Calculated properties

1. O interstitial near the SiO$_2$/4H-SiC(11$\bar{2}$0) interface, on the a-SiO$_2$ side, 0.0 Å from interface 1, bonds to Si: 3 at charge +2, 2 at charge -2: TASK (remark: one site in one model; a metastable level in HSE06; the defect moves or rebonds away from this site; the same calculation in HSE06 missed its lab check) thermodynamic transition level ε(0/-1) relative to the 4H-SiC valence band maximum 2.71 eV, thermodynamic transition level ε(-1/-2) relative to the 4H-SiC valence band maximum 1.55 eV